Simulation summary

* TaNbMoSi6 [C222]: Meep, on r²SCAN WGP transmittance at 365 nm 58 %